Computed values

## Sr₂ZrGeO₆ [Fm3̄m]
DFT-r2SCAN results
density: 5.81 g/cm³
cohesive energy: 6.07 eV/atom

## RbAuSi₄As₄ [P2/m]
DFT-HSE06 results
calculated band gap: 0.8 eV

## TlAgCdTe2 [Pnma], no spin
r2SCAN+rVV10 results
volume: 31 Å³ per atom

## TaI3Br [C2/m]
DFT-r2SCAN results
electronic permittivity by r2SCAN: 6.19

## MgNi₂ [P6₃/mmc]
DFT-r2SCAN results
volume: 13 Å³ per atom

## NaHP₂O₆ [P1]
DFT-HSE06 results
formation energy: -2.1 eV per atom

## BaTc₂Sb₂ [I4/mmm]
r2SCAN+rVV10 results
remark: the magnetic order is undecided
largest atomic moment: 1.16 μB
magnetisation: 0.00 T
size of the spin polarisation at Fermi level: 0.0 %
lead of parallel spins over the best other order: -2 meV per magnetic atom

## LaTc2C2 [I4/mmm], no spin
DFT-r2SCAN results
volume: 16 Å³ per atom

## Hf₂Ti₃Si₃ [P6₃/mcm]
DFT-r2SCAN results
density: 7.14 g/cm³
energy above competing phases: 187 meV/atom
cohesive energy: 5.76 eV/atom
states at Fermi level: 0.52 per eV per atom

## CsHgGaSn [Pnma]
DFT-r2SCAN results
volume: 38 Å³ per atom

## BaMg(CO3)2 [R-3m]
DFT-PBE results
density: 3.71 g/cm³
energy above competing phases: 7 meV/atom
cohesive energy: 5.94 eV/atom
expt.: BaMg(CO3)2 (norsethite, R32): density 3.838 g/cm³ (298 K, X-ray)

## K₃TiS₄ [P3]
r2SCAN+rVV10 results
density: 2.14 g/cm³
cohesive energy: 3.90 eV/atom